tetragonal Hf3FeCo2N [P4mm] by r²SCAN (remark: the magnetic order is undecided) → net magnetic moment μ 0.00 μ_B/atom
rhombohedral CaPb2 [R-3m] by r²SCAN+rVV10 → net magnetic moment μ 0.00 μ_B/atom
monoclinic Ca2NbMoO6 [P21/c] by HSE → net magnetic moment μ 0.00 μ_B/atom
hexagonal CaCuAs [P63/mmc] by r²SCAN → net magnetic moment μ 0.00 μ_B/atom